gaseous Mg(OEt)2, name: diethoxomagnesium / ωB97X-D3(BJ) / Hirshfeld charge on Mg: 0.79 e / Hirshfeld charge on each ethoxo ligand: -0.39 e
B-Nb2O5 [C2/c], Ru-on-Nb substitution, Δμ_i = 0 for all elements, relative to the elemental phases / HSE06 (remark: a hybrid suits this metal reservoir poorly; not checked against measurements) / E_form (E_F at midgap): 7.10 eV / energetically most favorable charge state, Fermi level halfway between VBM and CBM: 0.00 e / formation energy (charge +3, Fermi level at VBM): 4.32 eV / formation energy (charge +2, Fermi level at VBM): 4.97 eV / formation energy (charge +1, Fermi level at VBM): 5.82 eV / formation energy (charge 0, Fermi level at VBM): 7.10 eV
petříčekite (CuSe2), r2SCAN-relaxed structure, c < a < b / r²SCAN+SOC / Fermi velocity averaged over the Fermi surface: 6.00 ×10⁵ m/s
CHNH2* → CNH2* + H* on the Si-terminated TaSi2(10-12) surface / rev-vdW-DF2 (remark: this method missed its lab check; the surface itself rearranges) / activation energy from the adsorbed reactant: 0.88 eV
Co(CH3C(CH2)CH3)Cl adsorbed on Al/Co-terminated CoAl(110) / rev-vdW-DF2 / adsorbate C–H bond length: 1.15 Å / maximum C-C bond length within the adsorbate: 1.51 Å / adsorbate Co–Cl bond length: 2.16 Å
Ni [Fm-3m], substitutional Al / RPBE (remark: this method missed its lab check) / one third of the trace of the isotropic elastic dipole tensor, Tr(P)/3 (positive if the defect expands the lattice): 1.9 eV
Sn_2/β-Mo2N(001) (bare surface), lowest-energy geometry found, no chemical reaction with the support / PBEsol (remark: the same calculation in r2SCAN+rVV10 missed its lab check) / binding energy per atom relative to isolated adatoms (positive = bound): -0.33 eV / reaction energy for cluster(N) → cluster(N−1) + isolated adatom, all adsorbed: -0.66 eV
Fe_W with adjacent adsorbed H in monolayer 2H-WS2 without substrate / HSE06 (remark: such sites, shapes and spins missed their lab check) / nearest-neighbour Fe–S distance in charge state -1: 2.37 Å / Bader (QTAIM) charge of the Fe atom, q = -1: 1.13 e / nearest-neighbour H–S distance in charge state -1: 1.35 Å / height of hydrogen above the surface atomic plane of the 2D layer (charge state -1): 1.10 Å / Bader (QTAIM) charge of the H atom, q = -1: 0.02 e / net spin magnetic moment (q = -2): 5 Bohr magnetons